PBEsol gives Pd3Fe in P4/mmm (at the lattice parameters of FeCo3) (remark: doubtful) a density of states within about 0.2 eV of the Fermi level of 0.969 states/eV per atom.
optB86b-vdW gives NbLiS3 in C2/m (P = 16 GPa) a density of states within about 0.2 eV of the Fermi level of 0.212 states/eV per atom.
PW91 predicts that ZrS2 in Fm-3m (remark: doubtful) has a density of states within about 0.2 eV of the Fermi level of 0.129 states/eV per atom.
LDA gives Ir3PdSiGe3 in Pm a density of states within about 0.2 eV of the Fermi level of 0.293 states/eV per atom.
revPBE gives TiAgSc2N4 in P-6m2 (ε_biax = -1.5% in the (0001) plane) a density of states within about 0.2 eV of the Fermi level of 0.155 states/eV per atom, an energy relative to the unstrained cell of 4.794 meV/atom and a mean in-plane stress, positive in tension of -4.346 GPa.
PBE predicts that AlCuCo in Fmmm has a density of states within about 0.2 eV of the Fermi level of 0.559 states/eV per atom, a spin polarisation near the Fermi level of -48.51 % and a largest spin moment on one atom of 1.359 μB.
PBE predicts that VRuCN in P3m1 (at the lattice parameters of RuMoCN) has a density of states within about 0.2 eV of the Fermi level of 0.662 states/eV per atom.
r²SCAN predicts that Au5Zn in R32 has a density of states within about 0.2 eV of the Fermi level of 0.266 states/eV per atom.
PBE predicts that PdNiGe in P3m1 has a density of states within about 0.2 eV of the Fermi level of 0.526 states/eV per atom, a Drude plasma energy (mean over directions) of 5.141 eV, a Drude plasma energy (in the basal plane) of 5.407 eV, a Drude plasma energy (along c) of 4.563 eV, a resistivity times mean free path, ρλ (mean over directions) of 10.25 10⁻¹⁶ Ω m² and a resistivity times mean free path, ρλ (in the basal plane) of 9.682 10⁻¹⁶ Ω m².
PBE gives ordered Hf0.25Zr0.25Ti0.5N in Pmmm (ε_biax = +1.6% in the (010) plane) a density of states within about 0.2 eV of the Fermi level of 0.429 states/eV per atom, an energy relative to the unstrained cell of 10.07 meV/atom and a mean in-plane stress, positive in tension of 9.030 GPa.
LDA gives Cr3PdN in Pm-3m (remark: doubtful) a density of states within about 0.2 eV of the Fermi level of 1.371 states/eV per atom.
rSCAN gives CdGe2SnTe5 in P3m1 a density of states within about 0.2 eV of the Fermi level of 0.540 states/eV per atom.
r²SCAN predicts that NbTa2HfC4 in P2/m has a density of states within about 0.2 eV of the Fermi level of 0.303 states/eV per atom.
r²SCAN gives ordered Ta3Ge0.5Si0.5 in Pm-3 (ε_biax = -1% in the (001) plane) a density of states within about 0.2 eV of the Fermi level of 0.956 states/eV per atom, an energy relative to the unstrained cell of 3.671 meV/atom and a mean in-plane stress, positive in tension of -3.857 GPa.
PBE predicts that CrTaS4 in Cmmm (-0.75% uniaxial strain along [010]) has a density of states within about 0.2 eV of the Fermi level of 0.381 states/eV per atom, a spin polarisation near the Fermi level of 48.76 % and a largest spin moment on one atom of 2.550 μB.
rSCAN predicts that Pt2VSe4Te2 in C2/m has a density of states within about 0.2 eV of the Fermi level of 0.318 states/eV per atom, a spin polarisation near the Fermi level of 39.00 % and a largest spin moment on one atom of 1.749 μB.